Calculated properties

Calculations on tetragonal Sc₂CuLiS₄ (No. 121) with mBJ yield an electron band mass of 1.49 m0.

With r2SCAN, we obtain for TiRuIrIn (F-43m) a formation energy from the elements of -0.64 eV atom⁻¹.